hexagonal WTa₃CsSi₈N₁₆ (No. 187)
functional: r²SCAN
modulus of rigidity (G): 50 GPa
Young's modulus (Y): 128 GPa

monoclinic Sn₄PtIr₃ (No. 14)
functional: r²SCAN
modulus of rigidity (G): 59 GPa
Young's modulus (Y): 158 GPa

La6O8(O2) (C2/m)
functional: r²SCAN
modulus of rigidity (G): 40 GPa
Young's modulus (Y): 108 GPa

triclinic MoLiSe₂ (No. 2)
functional: r2SCAN+rVV10
modulus of rigidity (G): 47 GPa
Young's modulus (Y): 117 GPa

tetragonal CuNi₂Ti (No. 139)
functional: r²SCAN
modulus of rigidity (G): 87 GPa
Young's modulus (Y): 228 GPa

monoclinic La₆GeTe₇ (No. 4)
functional: r2SCAN+rVV10
modulus of rigidity (G): 31 GPa
Young's modulus (Y): 79 GPa

monoclinic Al₂Co₄Be₂O₁₁ (No. 15)
functional: GGA-PBEsol
modulus of rigidity (G): 117 GPa
Young's modulus (Y): 296 GPa

tetragonal GaNdCl₄ (No. 141)
functional: r2SCAN+rVV10
modulus of rigidity (G): 14 GPa
Young's modulus (Y): 37 GPa

Ni5Cr2O8 (P-3)
functional: r²SCAN
modulus of rigidity (G): 104 GPa
Young's modulus (Y): 268 GPa

triclinic AgSc₁₅O₄₀Se₈ (No. 1)
functional: r²SCAN
modulus of rigidity (G): 43 GPa
Young's modulus (Y): 110 GPa

monoclinic Bi₁₂Te₁₇ (No. 12)
functional: r2SCAN+rVV10
modulus of rigidity (G): 9 GPa
Young's modulus (Y): 22 GPa

trigonal Al₄Ga₂O₉ (No. 158)
functional: r²SCAN
modulus of rigidity (G): 141 GPa
Young's modulus (Y): 356 GPa

tetragonal Ga₂ZnOs₂ (No. 139)
functional: r²SCAN
modulus of rigidity (G): 88 GPa
Young's modulus (Y): 232 GPa

AgCuGaAlS4 (P2221)
functional: r2SCAN+rVV10
modulus of rigidity (G): 27 GPa
Young's modulus (Y): 72 GPa

monoclinic Ga₁₈PtNi₈S₃₆ (No. 12)
functional: r2SCAN+rVV10
modulus of rigidity (G): 26 GPa
Young's modulus (Y): 66 GPa

Li2ZnO2 (P63/mmc)
functional: r2SCAN+rVV10
modulus of rigidity (G): 56 GPa
Young's modulus (Y): 145 GPa